LDA predicts that a (11-20) slab of Au3 Sb2 [R-3m, rhombohedral] (7.9 Å thick film) has a calculated energy band gap of 0.00 eV.